First-principles data

Compound  Space group  Theory  Result
stannite Cu2HgSnTe4  -  r²SCAN+rVV10  Cu RMS displacement per axis at 298 K 0.140 angstrom; Hg RMS displacement per axis at 298 K 0.155 angstrom; Sn RMS displacement per axis at 298 K 0.113 angstrom; Te RMS displacement per axis at 298 K 0.116 angstrom
scheelite-type NaTcO4  -  r²SCAN  Na RMS displacement per axis at 298 K 0.151 angstrom; Tc RMS displacement per axis at 298 K 0.110 angstrom; O RMS displacement per axis at 298 K 0.135 angstrom
AgZnAsO4  I-4  r²SCAN  Ag RMS displacement per axis at 298 K 0.188 angstrom; Zn RMS displacement per axis at 298 K 0.137 angstrom; As RMS displacement per axis at 298 K 0.112 angstrom; O RMS displacement per axis at 298 K 0.142 angstrom
CaCuO2  P4/mmm  r²SCAN  Ca RMS displacement per axis at 298 K 0.077 angstrom; Cu RMS displacement per axis at 298 K 0.069 angstrom; O RMS displacement per axis at 298 K 0.087 angstrom
LaFeTeO6  P-31c  r²SCAN+U  La RMS displacement per axis at 298 K 0.081 angstrom; Fe RMS displacement per axis at 298 K 0.074 angstrom; Te RMS displacement per axis at 298 K 0.062 angstrom; O RMS displacement per axis at 298 K 0.089 angstrom
La2CoCrO6  P21/c  r²SCAN+U  La RMS displacement per axis at 298 K 0.067 angstrom; Co RMS displacement per axis at 298 K 0.051 angstrom; Cr RMS displacement per axis at 298 K 0.054 angstrom; O RMS displacement per axis at 298 K 0.079 angstrom
Pt7Cu  Fm-3m  r²SCAN  Pt RMS displacement per axis at 298 K 0.071 angstrom; Cu RMS displacement per axis at 298 K 0.090 angstrom
SrYCuTe2Se  Cmcm  r²SCAN+rVV10  Sr RMS displacement per axis at 298 K 0.113 angstrom; Y RMS displacement per axis at 298 K 0.093 angstrom; Cu RMS displacement per axis at 298 K 0.131 angstrom; Te RMS displacement per axis at 298 K 0.095 angstrom; Se RMS displacement per axis at 298 K 0.092 angstrom